Computed values

crystal, system, functional, remark, result
amorphous oxide of In and Ga in the atomic ratio 1:5, "O atom (bonded to 1 In and 2 Ga; to 2 Ga without the defect; 3.34 Å from the defect) at interstitial H (charge -1; as a hydroxyl; nearest metals Ga at 2.4 Å, In at 2.6 Å, Ga at 2.6 Å, Ga at 2.9 Å and In at 3.2 Å)", r²SCAN, "not checked against measurements; a learned potential made the glass; metals trap two of the electrons, and in HSE06 such forms are almost never as stable as charge +1; includes a lasting rearrangement of the glass; without the cell's charged background, about 0.2 eV higher per unit of positive charge; with the core hole its sign may differ", "initial-state ΔBE(O 1s) vs. the O mean in the defect-free film -1.01 eV; O 1s binding energy shift without final-state effects, relative to the same atom in the absence of the defect 0.02 eV"
interstitial H near the GeO2/Ge(001) interface, "0.1 Å into the Ge from interface 2, bonded to 1 O at charge +1, bonded to 1 O at charge -1", HSE, "one site in one model; the H stays a proton, with its electrons on the stack's own atoms; this method missed its lab check", effective correlation energy U_eff at charge state 0 -0.77 eV